DFT results

## rocksalt MgO, F_O center
HSE06 results
remark: at or just beyond a band edge in HSE06
transition level above valence band (+1/-1): 6.85 eV
transition level below conduction band (+1/-1): -0.31 eV

## HfSiO4 (space group I41/amd), N on O's site
PBE0 results
transition level above valence band (+2/+1): 1.51 eV
transition level above valence band (+1/0): 1.77 eV
transition level above valence band (0/-1): 3.00 eV